First-principles data

Hf3FeIr2 (P4/mmm), -2.4% biaxial strain in the (001) plane
functional: PBEsol+SOC
remark: doubtful
density of states within about 0.2 eV of the Fermi energy: 0.856 states/eV per atom

K2Ga2As3 (P21/c), +0.75% uniaxial strain along [100]
functional: r2SCAN
computed E_g^dir: 1.583 eV